tetragonal Ba2Fe2OSe2F2 [I4/mmm] was studied in r²SCAN, where its lowest q = 0 optical phonon frequency ν_opt (minus sign if imaginary) equals 74.72 cm⁻¹.
Cu2Au2Ag [C2/c] (+1.5% biaxial strain in the (001) plane, other dimensions held) was studied in PET-OMat-S (machine-learned potential), where its lowest q = 0 optical phonon frequency ν_opt (minus sign if imaginary) equals 32.68 cm⁻¹.
rhombohedral LaFe2Si [R-3m] was studied in HSE (remark: doubtful), where its lowest q = 0 optical phonon frequency ν_opt (minus sign if imaginary) equals 54.08 cm⁻¹.
cubic K2YO6Cl [Fm-3m] was studied in r2SCAN+D3(BJ)-ATM, where its lowest q = 0 optical phonon frequency ν_opt (minus sign if imaginary) equals 172.9 cm⁻¹, its mean electronic dielectric constant ε_∞ equals 3.837, its directionally averaged long-wavelength refractive index equals 1.959 and its Δn (n_e − n_o) equals 0.000.
rhombohedral Mg2Cd5Se2Te5 [R3m] was studied in SevenNet-0 (machine-learned potential), where its lowest q = 0 optical phonon frequency ν_opt (minus sign if imaginary) equals 16.48 cm⁻¹.
Within HSE, tetragonal Pb2TaO4 [I4/mmm] (at 2 GPa) is found to have a lowest q = 0 optical phonon frequency ν_opt (minus sign if imaginary) of -56.92 cm⁻¹.
cubic ScAg4Al [F-43m] (on the lattice of ScCu4Al) was studied in SevenNet-0 (machine-learned potential), where its lowest q = 0 optical phonon frequency ν_opt (minus sign if imaginary) equals -118.9 cm⁻¹.
cubic Y2Rh6BC [Fm-3m] was studied in r²SCAN, where its lowest q = 0 optical phonon frequency ν_opt (minus sign if imaginary) equals 101.7 cm⁻¹.
tetragonal LiCa2PSe [P4/mmm] (-3% biaxial strain in the (001) plane) was studied in r²SCAN, where its lowest q = 0 optical phonon frequency ν_opt (minus sign if imaginary) equals -77.12 cm⁻¹, its mean electronic dielectric constant ε_∞ equals 6.106 and its directionally averaged long-wavelength refractive index equals 2.471.
Within r²SCAN, tetragonal WMo8 [I4/mmm] (+1.2% biaxial strain in the (100) plane) is found to have a lowest q = 0 optical phonon frequency ν_opt (minus sign if imaginary) of 120.8 cm⁻¹.
Within r²SCAN, rhombohedral YSc2AlN4 [R-3m] (-1.6% biaxial strain in the (10-10) plane) is found to have a lowest q = 0 optical phonon frequency ν_opt (minus sign if imaginary) of 139.5 cm⁻¹.
monoclinic Ra2SrCaBr8 [C2/m] (+3% uniaxial strain along [010]) was studied in GGA-PBEsol, where its lowest q = 0 optical phonon frequency ν_opt (minus sign if imaginary) equals -38.13 cm⁻¹, its mean electronic dielectric constant ε_∞ equals 3.449 and its directionally averaged long-wavelength refractive index equals 1.857.
Cu2InGaSe2Te2 [C2] (-3% biaxial strain in the (001) plane) was studied in GGA-PBEsol, where its lowest q = 0 optical phonon frequency ν_opt (minus sign if imaginary) equals 47.59 cm⁻¹.
Within r2SCAN+D3(BJ), Ti2PtS4Se2 [P3m1] is found to have a lowest q = 0 optical phonon frequency ν_opt (minus sign if imaginary) of 25.61 cm⁻¹.
Tl3In2Cl2Br3 [Cm] was studied in HSE, where its lowest q = 0 optical phonon frequency ν_opt (minus sign if imaginary) equals 23.86 cm⁻¹.
Within vdW-DF2, triclinic MgHgSn2As3P [P1] (+2.25% biaxial strain in the (001) plane) is found to have a lowest q = 0 optical phonon frequency ν_opt (minus sign if imaginary) of 33.77 cm⁻¹.